According to AMSET (on r2SCAN's bands), Ca4SbBr5 in Cmmm (wavelength: 355, thickness: 2000, diameter: 80, bias: 5, gap: HSE06, bands: semilocal) has an electron drift mobility in the photodiode of 14.2 cm²/(V s) and a hole mobility in the photodiode of 10.5 cm²/(V s). According to DFT-HSE06, Sr3PuN4 in Fmm2 has a calculated smallest direct band-gap energy E_g,dir of 1.48 eV. At the DFT-r2SCAN level, Na5Ca2 in I4/mmm shows an electrical resistivity due to phonon scattering at room temperature along the least resistive direction of 5.28 micro-ohm cm. According to the Boltzmann equation for a metal (r2SCAN, scaled by Ziman's formula, with PBEsol's spin-orbit correction), Hf6O in R-3 has a phonon-limited electrical resistivity at 77 K from the Ziman formula of 11.55 micro-ohm cm. At the r2SCAN, with independent particles level, YRh3As2 in C2/m (gap: HSE06) shows a thickness giving an optical density (OD) of 3 at a wavelength of 193 nm of 60 nm, a real part of the film's complex refractive index at 193 nm of 1.92 and a film extinction coefficient at 193 nm of 1.76. At the r2SCAN0 level, calcite-type ScBO3 in R-3c shows a calculated energy band gap of 7.5 eV. According to DFT-r2SCAN, MgSb2Te4 in R-3m has a cell volume per atom of 32 Å^3/atom. At the DFT-r2SCAN level, a SrTa2N3(10-10) slab in P6_3/mcm shows a surface energy σ of 0.7 J m⁻².